First-principles data

Compound	Space group	System	Functional	Result
cubic NbO	Pm3̄m	-	LAK	DOS within ~0.2 eV of E_F 0.331 states/eV per atom
ZrCu2In	Pmmm	-	HISS	DOS within ~0.2 eV of E_F 0.474 states/eV per atom; average Fermi velocity 5.913 10⁵ m/s
CoPt8	I4/mmm	+1.5% biaxial strain in the (001) plane	GGA-PBEsol	DOS within ~0.2 eV of E_F 1.376 states/eV per atom; spin polarization around the Fermi energy -34.02 %; largest local magnetic moment (spin contribution) 2.135 μ_B; E_strained − E_unstrained 5.618 meV per atom; average in-plane normal stress (+ tensile, − compressive) 3.886 GPa
Fe3Al2Ge	P-3m1	-	LDA (VWN)	DOS within ~0.2 eV of E_F 0.974 states/eV per atom; spin polarization around the Fermi energy -31.70 %; largest local magnetic moment (spin contribution) 0.332 μ_B
cubic NiCuZnAl	F4̄3m	-	HSE06	DOS within ~0.2 eV of E_F 0.255 states/eV per atom; average Fermi velocity 12.12 10⁵ m/s; Voigt–Reuss–Hill shear modulus 54.14 GPa; Hill Young's modulus E_H 143.7 GPa; stiffness matrix element C11 165.1 GPa; stiffness matrix element C12 125.6 GPa
ZrNbRe2	P4/mmm	+2.25% shear strain between [100] and [001]	mBEEF	DOS within ~0.2 eV of E_F 0.561 states/eV per atom; average Fermi velocity 5.643 10⁵ m/s; E_strained − E_unstrained 2.495 meV per atom; shear component of the stress tensor 2.203 GPa
monoclinic Ga₂Si	C2/m	on the lattice of Ga2Al	LDA	DOS within ~0.2 eV of E_F 0.388 states/eV per atom; average Fermi velocity 12.12 10⁵ m/s
orthorhombic PdPtGeSi	Pmc2₁	on the lattice of CoPtGeSi	LDA	DOS within ~0.2 eV of E_F 0.231 states/eV per atom
La4SnSe3	I4/mmm	-0.8% uniaxial strain along [100]	HSE06	DOS within ~0.2 eV of E_F 0.343 states/eV per atom; E_strained − E_unstrained 0.954 meV per atom; uniaxial tensile stress (negative in compression) -1.276 GPa
rhombohedral B₂Al₃P₃Sb₂	R3m	-	GGA-PBEsol	DOS within ~0.2 eV of E_F 0.145 states/eV per atom
orthorhombic YAlC	Cmcm	-	HSE06	DOS within ~0.2 eV of E_F 0.101 states/eV per atom; Voigt–Reuss–Hill shear modulus 77.85 GPa; Hill Young's modulus E_H 188.5 GPa; polycrystalline Poisson's ratio ν (Hill average) 0.210; speed of sound (longitudinal, polycrystalline) 6.984 km/s; polycrystalline shear wave velocity 4.230 km/s
hexagonal Pd₃B	P6₃22	-	SCAN	DOS within ~0.2 eV of E_F 0.323 states/eV per atom
orthorhombic Mo₄Pt₃Ir	Cmm2	-	HSE06	DOS within ~0.2 eV of E_F 0.432 states/eV per atom
rhombohedral Ni₃C	R3̄c	-1% biaxial strain in the (10-10) plane	SG4	DOS within ~0.2 eV of E_F 0.645 states/eV per atom; E_strained − E_unstrained 1.569 meV per atom; average in-plane normal stress (+ tensile, − compressive) -2.669 GPa
monoclinic HgAl₂PbCl₄	C2/m	-	r2SCAN+SOC	DOS within ~0.2 eV of E_F 0.310 states/eV per atom
cubic PdSiTe	F4̄3m	-	r2SCAN-L	DOS within ~0.2 eV of E_F 0.198 states/eV per atom; average Fermi velocity 4.615 10⁵ m/s